Simulation summary

compound & space group & functional & remark & result \\
\hline
ScBi$_3$S$_6$ & R-3 & r²SCAN & - & VRH shear modulus G 16.57 GPa; modulus of elasticity (Hill average) 44.67 GPa; C11 68.89 GPa; C12 27.53 GPa \\
Ag$_4$SiCO$_6$ & Pm & SevenNet-0 (machine-learned potential) & - & VRH shear modulus G 15.10 GPa; modulus of elasticity (Hill average) 41.34 GPa; ω$_{max}$(Γ) of the simulation cell 1477 cm⁻¹; polycrystalline Poisson's ratio ν (Hill average) 0.369; longitudinal sound velocity v$_l$ (polycrystalline) 3.493 km/s; S-wave velocity of the polycrystalline material 1.590 km/s \\
InGaAlN$_3$ & Cc & MACE-MPA-0 (machine-learned potential) & - & VRH shear modulus G 86.89 GPa; modulus of elasticity (Hill average) 219.9 GPa; polycrystalline Poisson's ratio ν (Hill average) 0.266; H$_V$ (empirical estimate) 13.12 GPa \\
ordered CdSiSb$_{1.5}$As$_{0.5}$ & C2 & SevenNet-l3i5 (machine-learned potential) & - & VRH shear modulus G 13.87 GPa; modulus of elasticity (Hill average) 37.58 GPa; ω$_{max}$(Γ) of the simulation cell 300.7 cm⁻¹; ΔH$_{mix}$ relative to CdSiAs$_2$ (I-42d) and CdSiSb$_2$ (I-42d) 18.96 meV/atom; polycrystalline Poisson's ratio ν (Hill average) 0.354; longitudinal sound velocity v$_l$ (polycrystalline) 3.487 km/s \\
SnSi3C & Cm & PET-OMAD-S (machine-learned potential) & - & VRH shear modulus G 26.39 GPa; modulus of elasticity (Hill average) 71.75 GPa; polycrystalline Poisson's ratio ν (Hill average) 0.359; longitudinal sound velocity v$_l$ (polycrystalline) 5.429 km/s; S-wave velocity of the polycrystalline material 2.543 km/s; θ$_D$ from elastic constants 328.3 K \\
Ti$_6$CBi$_2$ & I4/mmm & MACE-MPA-0 (machine-learned potential) & doubtful: it relaxed to a cell whose proportions differ from the given one's by over 8% & VRH shear modulus G 37.47 GPa; modulus of elasticity (Hill average) 101.7 GPa; C11 157.5 GPa; C12 95.87 GPa; C13 109.5 GPa; C33 128.3 GPa \\
TiVN$_2$ & P4/mmm & SevenNet-l3i5 (machine-learned potential) & - & VRH shear modulus G 84.65 GPa; modulus of elasticity (Hill average) 230.3 GPa; ΔH$_{mix}$ relative to TiN (Fm-3m) and VN (Fm-3m) 29.74 meV/atom; polycrystalline Poisson's ratio ν (Hill average) 0.360; longitudinal sound velocity v$_l$ (polycrystalline) 8.259 km/s; S-wave velocity of the polycrystalline material 3.863 km/s \\
Cu2ZnI4 & I-42m & PET-MAD-S 1.6 (machine-learned potential) & - & VRH shear modulus G 12.52 GPa; modulus of elasticity (Hill average) 32.08 GPa; C11 33.16 GPa; C12 18.02 GPa; C13 20.51 GPa; C33 35.84 GPa \\
CoNi$_5$ & P-6m2 & PET-OMat-S (machine-learned potential) & - & VRH shear modulus G 82.72 GPa; modulus of elasticity (Hill average) 217.8 GPa; C11 329.0 GPa; C12 146.3 GPa; C13 116.9 GPa; C33 361.0 GPa \\
SrPbScBiO$_6$ & R3 & SevenNet-l3i5+D3(BJ) (machine-learned potential) & - & VRH shear modulus G 26.56 GPa; modulus of elasticity (Hill average) 74.35 GPa; ω$_{max}$(Γ) of the simulation cell 678.2 cm⁻¹; polycrystalline Poisson's ratio ν (Hill average) 0.400; longitudinal sound velocity v$_l$ (polycrystalline) 4.593 km/s; S-wave velocity of the polycrystalline material 1.878 km/s \\
MnRu$_5$Al$_4$ & P4/mmm & PET-OMat-S (machine-learned potential) & - & VRH shear modulus G 103.4 GPa; modulus of elasticity (Hill average) 262.8 GPa; C11 289.8 GPa; C12 141.7 GPa; C13 142.2 GPa; C33 290.9 GPa \\
PdPtAg$_2$O$_4$ & P2/m & PBEsol & - & VRH shear modulus G 35.40 GPa; modulus of elasticity (Hill average) 97.94 GPa; ω$_{max}$(Γ) of the simulation cell 633.2 cm⁻¹; ΔH$_{mix}$ relative to PdAgO$_2$ (P2/m) and PtAgO$_2$ (P2/m) 12.63 meV/atom; polycrystalline Poisson's ratio ν (Hill average) 0.384; longitudinal sound velocity v$_l$ (polycrystalline) 4.515 km/s \\
Mg$_2$Ag$_2$In & P4/mbm & PET-OMat-S (machine-learned potential) & - & VRH shear modulus G 22.43 GPa; modulus of elasticity (Hill average) 59.19 GPa; C11 88.13 GPa; C12 42.38 GPa; C13 45.86 GPa; C33 58.45 GPa \\
MgBeGe$_2$P$_4$ & I-4 & r²SCAN & - & VRH shear modulus G 48.10 GPa; modulus of elasticity (Hill average) 120.4 GPa; C11 124.4 GPa; C12 56.32 GPa; C13 58.87 GPa; C33 129.6 GPa \\
Y2SeSTe & Imm2 & PBEsol & - & VRH shear modulus G 23.14 GPa; modulus of elasticity (Hill average) 59.14 GPa; ΔH$_{mix}$ relative to Y$_2$Se$_2$Te (Immm) and Y$_2$S$_2$Te (Immm) 11.05 meV/atom; polycrystalline Poisson's ratio ν (Hill average) 0.278; longitudinal sound velocity v$_l$ (polycrystalline) 4.040 km/s; S-wave velocity of the polycrystalline material 2.240 km/s \\
Pd$_2$Cu$_7$Al$_3$ & Imm2 & PET-OMat-S (machine-learned potential) & - & VRH shear modulus G 44.64 GPa; modulus of elasticity (Hill average) 121.2 GPa; ω$_{max}$(Γ) of the simulation cell 288.4 cm⁻¹; polycrystalline Poisson's ratio ν (Hill average) 0.357; longitudinal sound velocity v$_l$ (polycrystalline) 5.055 km/s; S-wave velocity of the polycrystalline material 2.381 km/s \\
Fe$_4$Pd$_4$Ni & I4/mmm & PET-OMat-S (machine-learned potential) & - & VRH shear modulus G 50.30 GPa; modulus of elasticity (Hill average) 136.3 GPa; C11 236.0 GPa; C12 107.0 GPa; C13 138.5 GPa; C33 175.1 GPa \\
BaAuIn$_2$Si & I4mm & PET-MAD-S 1.6 (machine-learned potential) & - & VRH shear modulus G 30.11 GPa; modulus of elasticity (Hill average) 77.06 GPa; C11 88.95 GPa; C12 37.29 GPa; C13 45.30 GPa; C33 91.66 GPa \\
Li$_2$HgHF$_6$ & C2/m & PET-MAD-S 1.6 (machine-learned potential) & - & VRH shear modulus G 23.37 GPa; modulus of elasticity (Hill average) 60.77 GPa; polycrystalline Poisson's ratio ν (Hill average) 0.300; longitudinal sound velocity v$_l$ (polycrystalline) 4.008 km/s; S-wave velocity of the polycrystalline material 2.142 km/s; θ$_D$ from elastic constants 322.8 K \\
Ta$_2$AlO$_6$ & P4$_2$/mnm & MACE-MPA-0 (machine-learned potential) & - & VRH shear modulus G 109.9 GPa; modulus of elasticity (Hill average) 285.3 GPa; C11 316.7 GPa; C12 204.4 GPa; C13 168.7 GPa; C33 407.7 GPa \\
Sc2PdSi2 & P4/mbm & PET-OMAD-S (machine-learned potential) & - & VRH shear modulus G 74.44 GPa; modulus of elasticity (Hill average) 183.3 GPa; C11 198.1 GPa; C12 79.40 GPa; C13 73.13 GPa; C33 177.1 GPa \\
Ga5N2P2Sb & R3m & PET-MAD-S 1.6 (machine-learned potential) & - & VRH shear modulus G 46.16 GPa; modulus of elasticity (Hill average) 118.0 GPa; C11 139.8 GPa; C12 63.46 GPa; C13 46.68 GPa; C33 214.5 GPa \\
ordered FrBr$_{0.4}$I$_{0.6}$ & C2/m & PET-MAD-S 1.6 (machine-learned potential) & - & VRH shear modulus G 4.73 GPa; modulus of elasticity (Hill average) 12.03 GPa; polycrystalline Poisson's ratio ν (Hill average) 0.272; longitudinal sound velocity v$_l$ (polycrystalline) 1.765 km/s; S-wave velocity of the polycrystalline material 0.988 km/s; θ$_D$ from elastic constants 85.19 K \\
LiAuHg4In2S8 & Pm & MACE-MPA-0 (machine-learned potential) & - & VRH shear modulus G 12.79 GPa; modulus of elasticity (Hill average) 33.62 GPa; ω$_{max}$(Γ) of the simulation cell 328.0 cm⁻¹; polycrystalline Poisson's ratio ν (Hill average) 0.314; longitudinal sound velocity v$_l$ (polycrystalline) 2.813 km/s; S-wave velocity of the polycrystalline material 1.465 km/s \\
RbKMgH$_4$ & I4mm & PET-MAD-S 1.6 (machine-learned potential) & - & VRH shear modulus G 19.36 GPa; modulus of elasticity (Hill average) 44.99 GPa; C11 50.04 GPa; C12 11.70 GPa; C13 8.96 GPa; C33 41.54 GPa \\
Ni$_4$ZnAl & C2/m & PET-OMat-S (machine-learned potential) & - & VRH shear modulus G 60.70 GPa; modulus of elasticity (Hill average) 162.4 GPa; polycrystalline Poisson's ratio ν (Hill average) 0.338; longitudinal sound velocity v$_l$ (polycrystalline) 5.629 km/s; S-wave velocity of the polycrystalline material 2.788 km/s; θ$_D$ from elastic constants 411.6 K \\
Zr$_5$C$_2$N$_3$ & I4/mmm & MACE-MPA-0 (machine-learned potential) & - & VRH shear modulus G 163.7 GPa; modulus of elasticity (Hill average) 404.9 GPa; C11 466.4 GPa; C12 165.9 GPa; C13 132.6 GPa; C33 512.6 GPa \\
NbW$_2$Mo & Immm & MACE-MPA-0 (machine-learned potential) & - & VRH shear modulus G 119.8 GPa; modulus of elasticity (Hill average) 319.1 GPa; polycrystalline Poisson's ratio ν (Hill average) 0.331; longitudinal sound velocity v$_l$ (polycrystalline) 5.819 km/s; S-wave velocity of the polycrystalline material 2.922 km/s; θ$_D$ from elastic constants 383.6 K \\
HfTiAg2 & Cmm2 & PET-OMat-S (machine-learned potential) & - & VRH shear modulus G 47.33 GPa; modulus of elasticity (Hill average) 124.2 GPa; polycrystalline Poisson's ratio ν (Hill average) 0.312; longitudinal sound velocity v$_l$ (polycrystalline) 4.173 km/s; S-wave velocity of the polycrystalline material 2.180 km/s; θ$_D$ from elastic constants 274.9 K \\
Zr$_2$PtPd & Pmn2$_1$ & SevenNet-l3i5 (machine-learned potential) & - & VRH shear modulus G 25.91 GPa; modulus of elasticity (Hill average) 73.23 GPa; polycrystalline Poisson's ratio ν (Hill average) 0.413; longitudinal sound velocity v$_l$ (polycrystalline) 4.105 km/s; S-wave velocity of the polycrystalline material 1.577 km/s; θ$_D$ from elastic constants 198.6 K \\
Cs$_2$SrSn$_2$Se$_4$ & C2/m & PBEsol & - & VRH shear modulus G 10.48 GPa; modulus of elasticity (Hill average) 27.12 GPa; polycrystalline Poisson's ratio ν (Hill average) 0.293; longitudinal sound velocity v$_l$ (polycrystalline) 2.695 km/s; S-wave velocity of the polycrystalline material 1.457 km/s \\
Pd$_7$Au$_5$ & C2/m & MACE-MPA-0 (machine-learned potential) & - & VRH shear modulus G 41.16 GPa; modulus of elasticity (Hill average) 112.8 GPa; polycrystalline Poisson's ratio ν (Hill average) 0.370; longitudinal sound velocity v$_l$ (polycrystalline) 3.725 km/s; S-wave velocity of the polycrystalline material 1.690 km/s; θ$_D$ from elastic constants 222.3 K \\